## Si3Ge in the P-4m2 structure with 12.5% As occupancy of the Ge sublattice (1.5×10²¹ cm⁻³), ordered alloy, periodic array of neutral dopants, at the undoped r2SCAN lattice
r²SCAN results
remark: not checked against measurements
spin-orbit correction to the Fermi energy measured from the conduction band minimum of the undoped host with rigid bands at the same electron density: 0.000 eV

## one Ni atom on free-standing monolayer graphene with three missing atoms forming a trivacancy
r2SCAN+rVV10 results
remark: this method missed its lab check
E_b at the lowest-energy site, relative to the free atom (positive = bound): 6.89 eV
most favorable site energy measured from bulk nickel: -2.04 eV
energy relative to an adatom on the pristine sheet at its deepest site: -5.70 eV

## removal of one chlorine atom from an isolated CuFCl molecule to leave CuF
B2GP-PLYP-D3(BJ)//ωB97X-D3(BJ) results
remark: not checked against measurements
bond dissociation energy (BDE) at 0 K: 2.36 eV

## gas-phase dissociation SiF3(NEt2) → SiF3 + NEt2
r2SCAN-D4//ωB97X-D3(BJ) results
remark: not checked against measurements
bond dissociation energy (BDE) at 0 K: 4.15 eV

## gaseous BMe2(NHtBu)⁺, doublet, cation of: (tert-butylamino)dimethylborane
ωB97X-D3(BJ) results
distance from central B to ligand C: 1.560 angstrom
B–N interatomic distance: 1.497 angstrom
C-B-C bond angle: 126 deg
θ_min(C–B–N): 117 deg
largest ∠C–B–N: 118 deg

## SiC in P6_3mc, As on Si's site at the double Shockley stacking fault (6,2) on (0001), 4H polytype, Zhdanov numbers counted towards the Si face, charge +1, relative to its cubic site in the bulk on the polar fault's lower-energy side
PBEsol on rescaled r2SCAN geometries (VASP) results
remark: not checked against measurements; uncertain by about 0.01 eV from the potential step across the fault
relative energy of the site in a cubic-stacked layer 0.9 Å from the fault centre towards the anion-terminated face: 0.089 eV
segregation energy in a cubic-stacked layer 1.6 Å from the fault centre towards the cation face: 0.153 eV
relative energy of the site in a cubic-stacked layer 3.5 Å from the fault centre towards the anion-terminated face: 0.026 eV

## gas-phase dissociative electron attachment e⁻ + TaEt → Ta⁻ + C2H5
CCSD(T)//ωB97X-D3(BJ) results
remark: not checked against measurements; an atom's spin-orbit lowering may be too small
0 K thermochemical limit for the reaction: 2.30 eV

## a-Al2O3 on bixbyite-type In2O3(001), O atom (bonded to 1 H at 0.96 Å and 2 Al at 1.81 to 1.87 Å; bonded to the added H; 3.6 Å into the amorphous Al2O3 from the interface) at interstitial H (charge +1; 4.2 Å into the amorphous Al2O3 from the interface) in a stack
r2SCAN ΔSCF on HSE06 geometries results
remark: atoms' shifts narrowly missed their lab check; one small model of the interface; includes a wider rearrangement of the stack
O 1s core-level shift (CLS) referenced to the same atom in the defect-free cell: 2.44 eV

## removal of one sulfur atom from an isolated SeS2 molecule to leave SeS
ωB97M-V//ωB97X-D3(BJ) results
remark: not checked against measurements; spin-contaminated
bond dissociation energy (BDE) at 0 K: 2.28 eV

## tungstenite (WS2) in P6_3/mmc, substitutional Na impurity at the W site (Na_W), in the growth that favours it most, with chemical potentials relative to the elements of -1.89 eV for Na and -2.49 eV for W
r2SCAN+rVV10 with HSE06 band edges results
remark: an unsure finite-size correction; not checked against measurements
formation energy in the -3 charge state with the Fermi level at the valence band maximum: 7.27 eV

## wurtzite-structure AlN with 6.25% cation-site occupancy by zirconium and 2.08% charge-compensating metal-site vacancies, (0001) film at 0% biaxial strain, one quasi-random Al44Zr3N48 cell
HSE06 on r2SCAN+rVV10 geometries results
remark: this method missed its lab check
computed E_g (counting any defect levels): 3.71 eV

## H-covered Al(111) at a coverage of 10.9 H atoms/nm², starting from the clean surface, 0.83 nm² cell
r2SCAN+rVV10 results
remark: a rebuilt layer, which a real surface needn't reach; from a provisional projection
mean ICOHP of the intact Al–Al back bonds before modification, for surface Al bonded to 1 H of the added atoms: -1.95 eV
mean ICOHP of remaining aluminum–aluminum back bonds after the modification at surface Al attached to 1 added H: -1.88 eV

## amorphous In-Ga-Zn oxide (In:Ga:Zn = 4:1:1), In atom (bonded to 5 O; to 6 O without the defect; 3.97 Å from the defect) (the lower in coupling of 2 such) at an O vacancy (charge +2; the missing O was bonded to 2 In and 2 Ga; nearest metals Ga at 2.2 Å, In at 2.3 Å, In at 2.5 Å, Ga at 2.8 Å and Zn at 3.3 Å)
r²SCAN results
remark: such values missed their lab check, which had only other elements; a learned potential made the glass; includes a lasting rearrangement of the glass
¹¹⁵In NQCC (C_Q): -239 MHz
electric field gradient asymmetry parameter: 0.77

## MoSi2 in I4/mmm, Mo vacancy at the stacking fault on (110), with a shift of 1/4[1-11]
r²SCAN results
relaxation volume Ω_rel in the bulk-like region distant from the fault: -3.1 Å³

## CH2NH2* → CH2NH* + H* on Ru(10-15)
harmonic transition-state theory on RPBE//rev-vdW-DF2 results
log₁₀ of the forward rate constant k_f (s⁻¹) at 200 °C: 3.1
log₁₀ of the forward rate constant k_f (s⁻¹) at 300 °C: 4.8
log₁₀ of the forward rate constant k_f (s⁻¹) at 400 °C: 6.1
log10 of the site-normalized backward rate constant in s⁻¹ at unit coverages, 300 °C: 1.5

## amorphous indium-zinc oxide (2:1 In:Zn), O atom (bonded to 3 In; 3.20 Å from the defect) at interstitial H (charge -1; as a hydroxyl; nearest metals Zn at 2.5 Å, Zn at 2.6 Å, In at 2.6 Å, In at 2.6 Å and In at 2.8 Å)
HSE06 on r2SCAN geometries results
remark: such values missed their lab check; a learned potential made the glass; it may ionize in a larger cell; metals trap two of the electrons, and in HSE06 such forms are almost never as stable as charge +1; includes a lasting rearrangement of the glass
¹⁷O C_Q: 4.80 MHz

## hydroxylated α-cristobalite SiO2(101) with 4.9 single silanols per nm², reaction O-H* + VOCl3 → O-VOCl2* + HCl (first ligand exchange), 1.63 nm² cell
transition-state theory on rev-vdW-DF2//r2SCAN+rVV10 results
remark: r2SCAN+rVV10 missed its lab check on barriers
log10 of the rate in s⁻¹ per unoccupied site for gas-phase reactant at 1 Torr crossing the barrier at 100 °C: -2.2
log10 of the rate in s⁻¹ per unoccupied site for gas-phase reactant at 1 Torr crossing the barrier at 200 °C: -1.7
log10 of the rate in s⁻¹ per unoccupied site for gas-phase reactant at 1 Torr crossing the barrier at 300 °C: -1.4
log10 of the rate in s⁻¹ per unoccupied site for gas-phase reactant at 1 Torr crossing the barrier at 400 °C: -1.2
log10[k(100 °C)/s⁻¹], starting from the adsorbed state: 5.9
log10[k(200 °C)/s⁻¹], starting from the adsorbed state: 7.2

## gaseous MoCl5(SMe2)⁺, singlet, cation of: pentachloro(dimethyl sulfide)molybdenum
r2SCAN-D4//ωB97X-D3(BJ) results
remark: a ground state's spin is unsure
E_el(S = 1) − E_el(S = 0): 0.36 eV

## amorphous indium zinc oxide (1:1 In:Zn) with one O replaced by N, at an O site originally bonded to Zn at 1.95 Å, In at 2.05 Å, In at 2.11 Å
HSE06 (relaxed in HSE06) results
remark: a learned potential made the glass; not checked against measurements, and a related check on crystals missed; one site in one model
(+/0) level's depth below the conduction band minimum: 0.07 eV
(0/−) level's depth below the conduction band minimum: 0.50 eV
(+/−) level relative to the valence band maximum: 1.89 eV
(+/0) level relative to the valence band maximum: 2.10 eV
(0/−) level relative to the valence band maximum: 1.67 eV

## amorphous InGaZnO4 of low density (5.24 g/cm³), Zn atom (neighbours O at 1.81, 1.83 and 2.02 Å; nearest metal Ga at 3.02 Å; 2.45 Å from the defect) at an O vacancy (charge +1; the missing O was bonded to 1 Ga and 3 Zn; nearest metals Ga at 1.8 Å, Zn at 2.5 Å, Zn at 2.5 Å, Zn at 2.7 Å and Zn at 3.7 Å)
HSE06 on r2SCAN geometries results
remark: not checked against measurements; a learned potential made the glass; the isotropic part lacks core polarization; this form is never the stable one in HSE06
⁶⁷Zn isotropic hf coupling: -3.0 MHz
smallest-magnitude ⁶⁷Zn A-tensor principal component: 0.4 MHz
intermediate-magnitude principal component of the zinc-67 hyperfine interaction: -3.5 MHz
⁶⁷Zn hyperfine coupling A_zz (largest-magnitude principal value): -6.0 MHz

## the reaction CH2CC* → CHCC* + H* on Ni(111)
RPBE//rev-vdW-DF2 results
remark: not checked against measurements
ΔE_rxn (species adsorbed separately): 0.32 eV

## ML SnSe (structure type: SnS), uniform polarization reversal at fixed lattice
HSE06 on r2SCAN+rVV10 geometries results
remark: not checked against measurements; not at this method's own saddle
switching energy barrier: 58.39 meV per 4-atom cell

## polar orthorhombic (Pca21) HfO2 with Ce on 6.25% of the cation sites, with the dopants filling adjacent cation planes in turn, normal to the polar phase's c axis, stress-free, Hf30Ce2O64 cell, single domain, axis 1 the long one and 3 along the polarization as counted from fluorite
r2SCAN+rVV10 results
clamped-ion contribution to the piezoelectric constant e33: 0.62 C m⁻²
ion-relaxation contribution to e33: -2.16 C m⁻²
unrelaxed-ion elastic constant C33: 444 GPa

## the reaction Ir(EtCp)(cod)* + H* → Ir(cod)* + EtCpH* on Si-terminated IrSi(011) (axes b < a < c), EtCpH: 1-ethylcyclopentadiene, cod: 1,5-cyclooctadiene
harmonic transition-state theory on rev-vdW-DF2 results
remark: this method missed its lab check on barriers; the path may rise further; the barrier may be far too high, as the path may not begin at the reactant's lowest pose; only an estimate, as no saddle converged
log10 k_fwd (s⁻¹ per site, unit coverages) at 200 °C: -7.9
log10 k_fwd (s⁻¹ per site, unit coverages) at 300 °C: -4.4
log10 k_fwd (s⁻¹ per site, unit coverages) at 400 °C: -2.0
log10 of the site-normalized backward rate constant in s⁻¹ at unit coverages, 300 °C: -24.2

## Si vacancy on the Si termination of C49-phase TiSi2(010), ideal cut, lowest-energy termination
RPBE + transition-state theory with r2SCAN vibrations results
remark: the same calculation in r2SCAN missed its lab check on pure metals' adatoms; this ideal face wouldn't be stable in equilibrium
log10[D_d (cm²/s)] along [100] at T = 300 °C: -6.1
log10 of the surface diffusion coefficient for mass transport times layer thickness, δD_s in cm³/s, at 100 °C along [100] for the stoichiometric crystal: -22.7
log10 of the surface diffusion coefficient for mass transport times layer thickness, δD_s in cm³/s, at 300 °C along [100] for the stoichiometric crystal: -18.9
log10 of the surface diffusion coefficient for mass transport times layer thickness, δD_s in cm³/s, at 400 °C along [100] for the stoichiometric crystal: -17.9

## the aqueous conversion of [Ba(HO2)(OH)(H2O)6] (distorted dodecahedral, singlet, ligand bound by 1 O, protonated at O) to [Ba(HO2)(OH)(H2O)5] (capped trigonal prismatic, singlet, ligand bound by 1 O, protonated at O), balanced by liquid water; ligand, in any protonation state: peroxide
r2SCAN-D4/SMD//B3LYP-D4 with no outer waters results
remark: not checked against measurements
standard Gibbs energy change (ΔG°, 25 °C): 8.5 kJ mol⁻¹

## RhF6 on Rh(111)
detailed balance with unit sticking on RPBE//rev-vdW-DF2 results
remark: the same calculation in rev-vdW-DF2 missed its lab check on binding energies
log10 k_des (s⁻¹) at 200 °C: -16.1
log10 k_des (s⁻¹) at 300 °C: -10.6
log10 k_des (s⁻¹) at 400 °C: -6.7

## amorphous Al2O3 surface with an OH density of 7.2 nm⁻², reaction C8H17S* → C8H16 + SH* at a full inhibitor layer of 1-octanethiol (bound by OctSH + OH* → C8H17S* + H2O; 4.5 per nm²), 1.11 nm² cell
HSE06-D3(BJ)//r2SCAN+rVV10 results
remark: r2SCAN+rVV10 missed its lab check on layers' densities and losses; one patch of a glass that a learned potential made; the slab has a lower form
activation energy barrier: 2.35 eV
ΔE_rxn to the adsorbed products: 1.05 eV
reaction energy to the separated products: 1.53 eV
E_des of the gaseous product: 0.48 eV

## InGaZnO4 (R3m) with [Zr_Ga] = 7.7×10²⁰ cm⁻³ (6.25% of all Ga sites), crystal with Ga and Zn in separate layers, periodic array of neutral dopants, at the undoped r2SCAN lattice, no spin-orbit coupling
TASK on r2SCAN geometries results
remark: not checked against measurements
avg. energy of the Zr d level in the CB (vs. VBM): 5.48 eV
E_bottom(Zr d level in CB) − E_V: 5.18 eV
upper limit of the conduction-band Zr d level above the valence band maximum (VBM): 5.78 eV
occupancy of the Zr d level in the conduction band: 0.0 %
Zr contribution to the Zr d-derived level in the conduction band: 58 %

## amorphous indium-zinc oxide (1:3 In:Zn), Zn atom (bonded to 5 O; 3.76 Å from the defect) at an O vacancy (charge +2; the missing O was bonded to 2 In and 2 Zn; nearest metals In at 1.6 Å, Zn at 2.8 Å, In at 2.8 Å, Zn at 3.2 Å and Zn at 3.2 Å)
HSE06 on r2SCAN geometries results
remark: such values missed their lab check; a learned potential made the glass; includes a lasting rearrangement of the glass
⁶⁷Zn quadrupole coupling C_Q (eQV_zz/h): 17.6 MHz

## marcasite-type CoSb2, r2SCAN structure, axes c < a < b
PBEsol + Boltzmann transport with a constant relaxation time results
remark: the same calculation in r2SCAN missed its lab check on Hall coefficients for a constant mean free path; a component's sign depends on the scattering that is assumed; so anisotropic that a polycrystal's value can lie far from the mean
ordinary low-field Hall coefficient R_H for B ∥ a at 295 K (negative for electrons): -1.48 ×10⁻¹⁰ m³/C
weak-field ordinary Hall coefficient at 295 K with the magnetic field along the b axis: -1.13 ×10⁻¹⁰ m³/C
normal Hall coefficient at 295 K in a weak magnetic field parallel to c (negative for n-type conduction): 13.5 ×10⁻¹⁰ m³/C
direction-averaged initial slope dρ_H/dB of the ordinary Hall resistivity at 295 K (negative if electron-like): 3.63 ×10⁻¹⁰ m³/C

## hydroxylated monoclinic HfO2 (-111) facet with 2.3 terminal OH and 2.3 μ-OH groups per nm², intact adsorbed EtOH, coverage 0.76 per nm²
r2SCAN on r2SCAN+rVV10 geometries results
adsorption-induced vacuum level shift ΔE_vac (relative to the surface without adsorbate): -0.40 eV